{"compound": "CoCrV₂", "space_group": "P4/mmm", "system": "(110) surface, d_slab = 4.1 Å", "method": "GGA-PBEsol", "net magnetic moment [μB/atom]": 0.00}
{"compound": "SnRa₂", "space_group": "Fm3̄m", "system": "(111) surface, d_slab = 4.9 Å", "method": "r²SCAN", "surface energy [J/m2]": 0.29}
{"compound": "FeAgRb₂F₆", "space_group": "Fm3̄m", "system": "Hg_{Ag} defect, 1 of 4 replaced", "method": "GGA-PBEsol", "remark": "not the ground state; doubtful", "net spin moment of the cell [μB]": 19}
{"compound": "Cu₄PdSr₂Sb₃", "space_group": "C222", "system": "Ga_{Sb} defect (4-fold site), 1 of 9 replaced", "method": "r²SCAN", "density of states within about 0.4 eV of the Fermi level [states/eV per atom]": 0.288}
{"compound": "Zn₃TiSc₂", "space_group": "P4/mmm", "system": "(110) surface, d_slab = 9.1 Å", "method": "HSEsol", "density of states within about 0.2 eV of the Fermi level [states/eV per atom]": 0.870}
{"compound": "CaBa₃O₄", "space_group": "Pm3̄m", "method": "SevenNet-0 (machine-learned potential)", "bulk modulus [GPa]": 70}
{"compound": "Ag₂SrGeSi", "space_group": "I4mm", "system": "(100) surface, d_slab = 8.7 Å", "method": "vdW-DF2", "density of states within about 0.2 eV of the Fermi level [states/eV per atom]": 0.381}
{"compound": "Ag₃Co₅", "space_group": "P3m1", "system": "Au_{Ag} defect (site 2 of 3), dopant: Au, 16.7%", "method": "rMS-RPBEl", "density of states within about 0.4 eV of the Fermi level [states/eV per atom]": 0.781, "spin polarisation near the Fermi level [%]": -63.75, "net spin moment of the cell [μB]": 18.44, "largest spin moment on one atom [μB]": 2.001}
{"compound": "SnCdTlKTe₄", "space_group": "I222", "system": "(010) surface, d_slab = 12.6 Å", "method": "r²SCAN", "ionization energy [eV]": 5.74}
{"compound": "BaTlSb", "space_group": "P63mc", "system": "(10-10) surface, 4.2 Å film", "method": "GGA-PBEsol", "electron affinity [eV]": 3.11}
{"compound": "MoP", "space_group": "P3m1", "system": "Pt substituting for Mo, 1 in 18", "method": "GGA-PBEsol", "density of states within about 0.4 eV of the Fermi level [states/eV per atom]": 0.387}
{"compound": "V3C2", "space_group": "R-3c", "system": "(0001) surface, 9.1 Å film", "method": "rMS-RPBEl", "theoretical band gap [eV]": 0.00}
{"compound": "Sr2Bi2O2Te3", "space_group": "C2/m", "method": "MACE-MPA-0 (machine-learned potential)", "shear modulus (Hill average) [GPa]": 13.33, "Young's modulus (Hill average) [GPa]": 34.12, "Poisson's ratio (Hill average)": 0.280, "longitudinal speed of sound in a polycrystal [km/s]": 2.622, "transverse speed of sound in a polycrystal [km/s]": 1.449, "elastic Debye temperature [K]": 155.9}
{"compound": "TeSe₂", "system": "Cl_{Se} defect in a sheet, 1 of 24 replaced", "method": "r²SCAN", "remark": "doubtful", "electron affinity [eV]": 4.90}
{"compound": "Zn3Ga2Ge3N8", "space_group": "Cmm2", "method": "HSE", "density of states within about 0.4 eV of the Fermi level [states/eV per atom]": 0.005}
{"compound": "Ni₄RhNb", "space_group": "F4̄3m", "method": "r²SCAN", "lattice constant a [Å]": 6.598}
{"compound": "Si2CGe", "space_group": "Pm", "system": "neutral Si vacancy (site 8 of 8), 32-atom cell, from the pure elements", "method": "r2SCAN+SOC", "remark": "doubtful: it includes the strain energy of another functional's geometry", "formation energy [eV]": 1.63}
{"compound": "Pb₆SSe₂Te₃", "space_group": "P3m1", "system": "P_{Se} defect (site 2 of 2), 1 of 8 replaced", "method": "r²SCAN", "lattice constant a [Å]": 4.450, "lattice constant c [Å]": 21.87, "mean distance from the doped site to its 6 nearest neighbours [Å]": 2.951, "change in volume per atom [%]": -0.993}
{"compound": "Sn5Ge9", "space_group": "Imm2", "system": "Sb substituting for Sn (site 3 of 5), 1 in 10", "method": "MGGAC", "density of states within about 0.4 eV of the Fermi level [states/eV per atom]": 0.201}
{"compound": "In₄Sc₄Y₅", "space_group": "P1̄", "system": "Hf_{Sc} defect, 1 of 8 replaced", "method": "r2SCAN+SOC", "density of states within about 0.4 eV of the Fermi level [states/eV per atom]": 0.930}
{"compound": "PtCa₂Si", "space_group": "R3m", "system": "Ir_{Pt} defect, 1 of 7 replaced", "method": "GGA-PBEsol", "substitution energy [eV]": 0.74}
{"compound": "magnesium orthogermanate", "space_group": "Pbam", "system": "(010) surface, d_slab = 18.0 Å", "experiment": "Mg2GeO4 (spinel, Fd-3m): optical gap = 5.1 eV (film, spectroscopic ellipsometry)", "method": "TASK", "theoretical band gap [eV]": 5.28}
{"compound": "AlTi₂C", "space_group": "R3m", "system": "(112̄0) surface, d_slab = 6.1 Å", "method": "GGA-PBEsol", "density of states within about 0.2 eV of the Fermi level [states/eV per atom]": 0.831}
{"compound": "IrSc₂O₆", "space_group": "P4₂/mnm", "method": "vdW-DF-cx", "density of states within about 0.4 eV of the Fermi level [states/eV per atom]": 0.592}